Q: What does TPSS give for WCs4TeO6 (No. 143) ([1-100], [11-20] shear strain component = +6.75%)?
A: The calculated E_gap is 2.40 eV.

Task: estimate the HSE06 result for copper(I) chloride (No. 216) (in the unit cell of CuBr).
Answer: calculated E_gap 2.21 eV
As measured, unstrained CuCl (zincblende, F-43m) has a band gap of 3.4 eV.